Calculated properties

Calculations on magnesium niobate (C2/m) with DFT-PBEsol (remark: doubtful) yield a mean electron effective mass of 1.60 electron masses.

With DFT-r2SCAN, we obtain for Zn<sub>5</sub>MgS<sub>4</sub>Te<sub>2</sub> (P3m1) a lowest optical phonon at the zone centre (negative if imaginary) of 25.39 cm⁻¹, a mean lattice thermal conductivity at 300 K of 6.077 W/(m K), a lattice thermal conductivity across the c axis at 300 K of 7.176 W/(m K) and a mean lattice thermal conductivity at 300 K with a single isotope of each element of 6.263 W/(m K).

With DFT-r2SCAN, we obtain for Y2Rh (Fm-3m) (remark: doubtful: this method may have relaxed the cell to another structure than the given one; without LO-TO splitting) a highest zone-center phonon frequency of 188 cm⁻¹.

With HSE12, we obtain for V<sub>2</sub>NbSi<sub>2</sub> (vanadium niobium silicide) (P4/mbm) (lattice fixed to that of Ti<sub>2</sub>NbSi<sub>2</sub>) a density of states within about 0.2 eV of the Fermi level of 0.470 states/eV per atom.

With PET-OMat-S (machine-learned potential), we obtain for In<sub>6</sub>TeS<sub>12</sub> (R-3) (remark: doubtful: it relaxed to a cell whose proportions differ from the given one's by over 8%; without LO-TO splitting) a highest zone-center phonon frequency of 299 cm⁻¹.

Calculations on KGaSi (potassium gallium silicide) (P6<sub>3</sub>/mmc) with rSCAN yield a hole mass (harmonic mean over directions) of 0.166 m_e.

Calculations on W2TaAl3 (Cmmm) with DFT-r2SCAN (remark: without LO-TO splitting) yield a highest zone-center phonon frequency of 349 cm⁻¹.

Experimentally, MnCaC2O6 (R-3) has a refractive index of 1.727 (kutnohorite, at 589 nm, in the basal plane). Calculations on kutnohorite MnCaC<sub>2</sub>O<sub>6</sub> with G0W0+BSE yield a binding energy of the lowest direct exciton of 1.449 eV, an energy of the lowest bright exciton of 5.944 eV and a refractive index at 589 nm with excitons of 1.644.

Calculations on K3RbBeP2 (R3m) with r2SCAN+D3(BJ) yield a lowest optical phonon at the zone centre (negative if imaginary) of 53.60 cm⁻¹, a mean electronic relative permittivity of 4.008 and a long-wavelength refractive index (mean over directions) of 2.002.

Calculations on TaNb2MoCo2 (Fmm2) with DFT-r2SCAN yield a volume of 15 Å³ per atom.

With MACE-MPA-0 (machine-learned potential), we obtain for La3YO8 (Cm) a lowest optical phonon at the zone centre (negative if imaginary) of 95.95 cm⁻¹.

With DFT-HSE06, we obtain for cubic zinc peroxide (under biaxial strain of +3% in the (001) plane) a volume of 10 Å³ per atom.

Calculations on In5Zn (C2/m) with DFT-HSE06 (remark: doubtful: it relaxed to a cell whose proportions differ from the given one's by over 8%) yield a calculated band gap of 0.0 eV.

With DFT-PBEsol, we obtain for ZrTiW<sub>2</sub>N<sub>2</sub> (zirconium titanium tungsten nitride) (Amm2) a volume of 13 Å³ per atom.

With DFT-r2SCAN, we obtain for cubic Laves phase Co<sub>2</sub>Zr (under uniaxial strain of -1.6% in the [001] direction) a resistivity from phonons at 300 K (in the basal plane) of 45.20 μΩ cm, a resistivity from phonons at 300 K (along c) of 46.01 μΩ cm, an electron-phonon coupling constant λ of 0.557 and an electrons' mean free path at 300 K of 2.055 nm.

Calculations on lanthanum hafnate (C2/m) with DFT-r2SCAN (remark: doubtful) yield a hole mass (harmonic mean over directions) of 1.769 m_e.